Simulation summary

[Stillinger-Weber (force field)] orthorhombic ordered Cd0.75Hg0.25S0.5Se0.5 (space group Pmm2), +1.5% (100) biaxial strain, out-of-plane dimension fixed: strain energy Es = 5.134 meV/atom, average in-plane stress (tensile positive) = 2.010 GPa
[PBEsol] monoclinic ordered In0.4Ga0.6As (space group C2), uniaxially strained by -2.4% along [100]: strain energy Es = 3.572 meV/atom, uniaxial stress (tension positive) = -1.859 GPa
[PET-OMat-S (machine-learned potential)] orthorhombic ordered AlP0.5As0.25Sb0.25 (space group Pmm2), -3% (010) biaxial strain, out-of-plane dimension fixed: strain energy Es = 22.93 meV/atom, average in-plane stress (tensile positive) = -5.492 GPa
[PET-OMAD-S (machine-learned potential)] rhombohedral ordered CdSe0.5Te0.5 (space group R-3m), uniaxially strained by +1.2% along [0001]: strain energy Es = 0.602 meV/atom, uniaxial stress (tension positive) = 0.665 GPa
[PBEsol] PbO (lead monoxide), two-dimensional crystal, under an in-plane biaxial strain of +1.5%: strain energy Es = 3.032 meV/atom, average in-plane stress σ2D (+ tensile, − compressive) = 0.794 N/m
[PET-OMAD-S (machine-learned potential)] tetragonal ordered GaSb0.25As0.5P0.25 (space group P-42m), ε_biax = +2% in the (001) plane: strain energy Es = 5.355 meV/atom, average in-plane stress (tensile positive) = 1.782 GPa
[PBE] 3C-SiC (space group F-43m), +3% biaxial strain in the (001) plane, other dimensions held: strain energy Es = 26.98 meV/atom, average in-plane stress (tensile positive) = 13.61 GPa
[PBEsol] YRh2 (space group Fd-3m), -2.25% biaxial strain in the (001) plane, other dimensions held: strain energy Es = 21.76 meV/atom, average in-plane stress (tensile positive) = -9.622 GPa
[CHGNet 0.3.0 (machine-learned potential)] orthorhombic intermetallic FePt2Ni (space group Cmmm), +2% (001) biaxial strain, out-of-plane dimension fixed: strain energy Es = 7.747 meV/atom, average in-plane stress (tensile positive) = 4.638 GPa
[MACE-MPA-0+D3(BJ) (machine-learned potential)] orthorhombic ordered Sn0.5Ge0.5O2 (space group Pmn2_1), uniaxially strained by +1.5% along [100]: strain energy Es = 2.070 meV/atom, uniaxial stress (tension positive) = 4.076 GPa
[PBE] rhombohedral hafnium nitride (Hf3N2) (space group R3m), +1.5% (0001) biaxial strain, out-of-plane dimension fixed (remark: doubtful): strain energy Es = 8.598 meV/atom
[PET-OMAD-S (machine-learned potential)] rhombohedral lithium bismuth titanium oxide (LiBiTi2O6) (space group R3), ε_biax = +1.5% in the (0001) plane: strain energy Es = 4.123 meV/atom, average in-plane stress (tensile positive) = 3.893 GPa
[r2SCAN] monoclinic Nb3W3C2N4 (space group Cm), +2.25% (001) biaxial strain, out-of-plane dimension fixed (remark: doubtful): strain energy Es = 26.60 meV/atom
[rigid-ion Morse (force field)] orthorhombic ZnTiO3 (zinc metatitanate) (space group Pna2_1), ε_biax = +1.5% in the (001) plane (remark: doubtful): strain energy Es = 3.865 meV/atom, average in-plane stress (tensile positive) = 3.873 GPa
[PET-OMat-S+D3(BJ) (machine-learned potential)] monoclinic ordered Sn0.5Ge0.5Sb2Te4 (space group Cm), +2.4% (001) biaxial strain, out-of-plane dimension fixed: strain energy Es = 10.87 meV/atom, average in-plane stress (tensile positive) = 2.090 GPa
[MACE-MPA-0 (machine-learned potential)] monoclinic palladium nickel silicide (PdNi7Si8) (space group Pm), ε_biax = -1% in the (010) plane: strain energy Es = 0.974 meV/atom, average in-plane stress (tensile positive) = -1.223 GPa
[WC] tetragonal ordered Cd0.5Hg0.5Se (space group P-4m2), ε_biax = -1% in the (001) plane: strain energy Es = 0.596 meV/atom, average in-plane stress (tensile positive) = -0.350 GPa
[MACE-MPA-0 (machine-learned potential)] CoNiSi2 (space group P21), -1% uniaxial strain along [001]: strain energy Es = 0.840 meV/atom, uniaxial stress (tension positive) = -2.501 GPa
[SevenNet-l3i5 (machine-learned potential)] tetragonal intermetallic Y2PtZn (space group P4/mmm), ε_biax = -0.5% in the (001) plane: strain energy Es = 0.325 meV/atom, average in-plane stress (tensile positive) = -0.465 GPa
[r2SCAN] Ga7Te10 (space group R32), -2.4% uniaxial strain along [1-100]: strain energy Es = 2.243 meV/atom, uniaxial stress (tension positive) = -0.880 GPa
[PET-OMat-S (machine-learned potential)] rhombohedral intermetallic Ta2MoCo9 (space group R-3m), uniaxially strained by +1.6% along [0001]: strain energy Es = 3.414 meV/atom, uniaxial stress (tension positive) = 5.675 GPa
[Tersoff (force field)] tetragonal ordered Ge0.9Si0.1 (space group I-4m2), under +1.5% shear between [100] and [001]: strain energy Es = 1.057 meV/atom, σ_shear = 1.010 GPa
[MACE-MPA-0 (machine-learned potential)] Ni5Pd3 (space group I4/mmm), +1% biaxial strain in the (001) plane, other dimensions held: strain energy Es = 3.050 meV/atom, average in-plane stress (tensile positive) = 3.724 GPa
[MEAM (force field)] monoclinic intermetallic MnFe2CoNi8 (space group C2/m), uniaxially strained by -1% along [100]: strain energy Es = 0.809 meV/atom, uniaxial stress (tension positive) = -2.310 GPa
[PET-MAD-S 1.6 (machine-learned potential)] In2Al4N5P (space group P3m1), +1% biaxial strain in the (0001) plane, other dimensions held: strain energy Es = 2.813 meV/atom, average in-plane stress (tensile positive) = 3.293 GPa
[PBEsol] Ge2SiN4 (space group P21/m), -1.5% biaxial strain in the (001) plane: strain energy Es = 6.704 meV/atom, average in-plane stress (tensile positive) = -6.033 GPa
[PBE] trigonal Li2SbOF5 (space group P3_1), ε_biax = -1.6% in the (0001) plane: strain energy Es = 2.297 meV/atom, average in-plane stress (tensile positive) = -1.416 GPa
[PET-MAD-S 1.6 (machine-learned potential)] hexagonal TiSiC2 (space group P6_3mc), ε_biax = -1.5% in the (0001) plane: strain energy Es = 7.021 meV/atom, average in-plane stress (tensile positive) = -6.539 GPa
[SevenNet-l3i5 (machine-learned potential)] hexagonal iron tungsten nitride (FeWN2) (space group P-6m2), under +0.75% shear between [11-20] and [0001]: strain energy Es = 0.052 meV/atom, σ_shear = 0.220 GPa
[GFN1-xTB (tight binding)] monoclinic SnSi3CGe3 (space group Cm), ε_biax = +0.5% in the (100) plane: strain energy Es = 0.545 meV/atom, average in-plane stress (tensile positive) = 0.856 GPa
[SevenNet-0 (machine-learned potential)] tetragonal niobium silicide (Nb3Si) (space group I-4), ε_biax = -1.5% in the (001) plane: strain energy Es = 5.387 meV/atom, average in-plane stress (tensile positive) = -3.457 GPa
[r2SCAN] yuanjiangite (AuSn), ε_biax = +1% in the (10-10) plane (remark: doubtful): strain energy Es = 0.732 meV/atom